{"formula": "KPO3", "sg": "P21/c", "case": "F on O's site, site 4e at 0.27 0.55 0.03", "xc": "r2SCAN with HSE06 band edges", "E(+/−) - E_VBM [eV]": 4.21, "E_CBM - E(+/−) [eV]": 2.83}